{"compound": "w-AlN:Sc with Sc at 29.2% of cation sites", "system": "0 GPa, Al34Sc14N48 quasirandom supercell, single configuration", "method": "PBEsol", "remark": "the same calculation in r2SCAN+rVV10 missed its lab check", "kt^2 [%]": 19.7}
{"compound": "wurtzite Al0.67Sc0.33N with Zn on 4.17% of the cation sites and Si on 4.17% of the cation sites", "system": "stress-free, one quasi-random Al28Sc16Si2Zn2N48 cell", "method": "r2SCAN", "remark": "the same calculation in r2SCAN+rVV10 missed its lab check", "kt^2 [%]": 18.4}
{"compound": "wurtzite AlN with B on 16.7% of the cation sites and Y on 16.7% of the cation sites", "system": "stress-free, one quasi-random Al32B8Y8N48 cell", "method": "r²SCAN+rVV10", "remark": "this method missed its lab check", "kt^2 [%]": 9.1}
{"compound": "magnesium- and hafnium-codoped wurtzite AlN, with 16.7% and 16.7% of cation sites occupied, respectively", "system": "(0001) film, in-plane biaxial strain +1%, a single quasi-random Al32Mg8Hf8N48 configuration", "method": "r2SCAN", "remark": "the same calculation in r2SCAN+rVV10 missed its lab check", "kt^2 [%]": 23.0}
{"compound": "w-AlN:La with La at 16.7% of cation sites", "system": "(0001) film, in-plane biaxial strain +3%, a single quasi-random Al40La8N48 configuration", "method": "r2SCAN", "remark": "the same calculation in r2SCAN+rVV10 missed its lab check", "kt^2 [%]": 7.7}
{"compound": "calcium- and hafnium-codoped wurtzite GaN, with 8.33% and 8.33% of cation sites occupied, respectively", "system": "(0001) film, in-plane biaxial strain 0%, a single quasi-random Ga40Ca4Hf4N48 configuration", "method": "r²SCAN+rVV10", "remark": "not checked against measurements", "kt^2 [%]": 3.8}
{"compound": "magnesium- and titanium-codoped wurtzite AlN, with 12.5% and 12.5% of cation sites occupied, respectively", "system": "0 GPa, Al36Mg6Ti6N48 quasirandom supercell, single configuration", "method": "r2SCAN", "remark": "the same calculation in r2SCAN+rVV10 missed its lab check", "kt^2 [%]": 11.3}
{"compound": "zinc- and silicon-codoped wurtzite Al0.75Sc0.25N, with 8.33% and 8.33% of cation sites occupied, respectively", "system": "0 GPa, Al28Sc12Si4Zn4N48 quasirandom supercell, single configuration", "method": "HSE06", "remark": "the same calculation in r2SCAN+rVV10 missed its lab check", "kt^2 [%]": 13.9}
{"compound": "zinc- and niobium-codoped wurtzite GaN, with 25% and 12.5% of cation sites occupied, respectively", "system": "0 GPa, Ga30Zn12Nb6N48 quasirandom supercell, single configuration", "method": "r²SCAN+rVV10", "remark": "not checked against measurements", "kt^2 [%]": 3.1}
{"compound": "w-AlN:In with In at 16.7% of cation sites", "system": "(0001) film, in-plane biaxial strain -2%, a single quasi-random Al40In8N48 configuration", "method": "r²SCAN+rVV10", "remark": "this method missed its lab check", "kt^2 [%]": 3.1}
{"compound": "Be,O-codoped wurtzite Al0.75Sc0.25N with 2.08% of the cation sites occupied by Be and 2.08% of the anion sites by O", "system": "0 GPa, Al35Sc12BeN47O quasirandom supercell, single configuration", "method": "r²SCAN+rVV10", "remark": "this method missed its lab check", "kt^2 [%]": 16.6}
{"compound": "wurtzite Al0.75Sc0.25N with Zn on 8.33% of the cation sites and O on 8.33% of the anion sites", "system": "stress-free, one quasi-random Al32Sc12Zn4N44O4 cell", "method": "r2SCAN", "remark": "the same calculation in r2SCAN+rVV10 missed its lab check", "kt^2 [%]": 16.2}